At the harmonic transition-state theory on optB88-vdW//rev-vdW-DF2 level, HCN(ad) → CN(ad) + H(ad) on Al/Ni-terminated NiAl(110) precovered with Al(CH3) at 7.5 × 10¹⁴ cm⁻² (0.94 nm² cell) (remark: the same calculation in rev-vdW-DF2 missed its lab check on clean surfaces' barriers; the barrier may be too high, as the path starts above the reactants' lowest state; the saddle has no imaginary mode on a rigid slab; the layer rearranges into a higher form than its reference, and a lower one may exist; may be too fast, as any rise to the separated fragments isn't counted) shows a log10 γ (reaction probability per gas-phase collision with the surface, no blocking by the layer, 300 °C) of -16.9.